Formula, Symmetry, Functional, Result
Rb2PbCoF6, C2/m, r2SCAN+U, mean Bader atomic volume of rubidium 25.5 Å3; mean Bader atomic volume of lead 20.5 Å3; mean Bader atomic volume of cobalt 9.1 Å3; mean Bader atomic volume of fluorine 15.6 Å3
La4NiSn3, Pmm2, DFT (r2SCAN), mean Bader atomic volume of lanthanum 26.7 Å3; mean Bader atomic volume of nickel 26.2 Å3; mean Bader atomic volume of tin 36.5 Å3
TiHfCa2N4, P2/m, DFT (r2SCAN), mean Bader atomic volume of calcium 11.3 Å3; mean Bader atomic volume of hafnium 10.5 Å3; mean Bader atomic volume of titanium 7.9 Å3; mean Bader atomic volume of nitrogen 14.3 Å3
barium disulfide, I4/mcm, r2SCAN+rVV10, mean Bader atomic volume of barium 26.3 Å3; mean Bader atomic volume of sulfur 27.7 Å3
Fe2O(BO3), P21/c, r2SCAN+U, mean Bader atomic volume of iron 8.6 Å3; mean Bader atomic volume of boron 1.6 Å3; mean Bader atomic volume of oxygen 12.7 Å3
Au4MgBa8, C2/m, DFT (r2SCAN), mean Bader atomic volume of barium 40.2 Å3; mean Bader atomic volume of magnesium 69.8 Å3; mean Bader atomic volume of gold 45.3 Å3
CdGaAlTeS3, P1, r2SCAN+rVV10, mean Bader atomic volume of cadmium 20.9 Å3; mean Bader atomic volume of gallium 13.7 Å3; mean Bader atomic volume of aluminum 5.9 Å3; mean Bader atomic volume of tellurium 40.6 Å3; mean Bader atomic volume of sulfur 31.0 Å3
Ga3NaTe5, R32, r2SCAN+rVV10, mean Bader atomic volume of sodium 10.5 Å3; mean Bader atomic volume of gallium 17.2 Å3; mean Bader atomic volume of tellurium 42.6 Å3
PuHgH2Cl8, P-1, r2SCAN+rVV10, mean Bader atomic volume of mercury 19.7 Å3; mean Bader atomic volume of plutonium 18.0 Å3; mean Bader atomic volume of hydrogen 3.5 Å3; mean Bader atomic volume of chlorine 31.6 Å3
PtBi2O4, P4/ncc, DFT (r2SCAN), mean Bader atomic volume of bismuth 22.2 Å3; mean Bader atomic volume of platinum 16.4 Å3; mean Bader atomic volume of oxygen 13.0 Å3
Ti4Ni2C, Fd-3m, DFT (r2SCAN), mean Bader atomic volume of titanium 10.4 Å3; mean Bader atomic volume of nickel 18.3 Å3; mean Bader atomic volume of carbon 13.3 Å3
Cs3AsTe3, C2/m, r2SCAN+rVV10, mean Bader atomic volume of cesium 42.2 Å3; mean Bader atomic volume of arsenic 28.7 Å3; mean Bader atomic volume of tellurium 56.0 Å3
AuHf2Sb3, P-4m2, DFT (r2SCAN), mean Bader atomic volume of hafnium 15.2 Å3; mean Bader atomic volume of gold 23.1 Å3; mean Bader atomic volume of antimony 27.5 Å3
C11H9F2N3O, P-1, r2SCAN+rVV10, mean Bader atomic volume of carbon 9.0 Å3; mean Bader atomic volume of hydrogen 6.1 Å3; mean Bader atomic volume of oxygen 17.4 Å3; mean Bader atomic volume of nitrogen 13.8 Å3; mean Bader atomic volume of fluorine 16.0 Å3
InPtMg3, Pmmn, DFT (r2SCAN), mean Bader atomic volume of magnesium 7.2 Å3; mean Bader atomic volume of platinum 41.8 Å3; mean Bader atomic volume of indium 38.5 Å3
NbPd7Pt4, P-1, DFT (r2SCAN), mean Bader atomic volume of niobium 12.0 Å3; mean Bader atomic volume of palladium 14.7 Å3; mean Bader atomic volume of platinum 16.7 Å3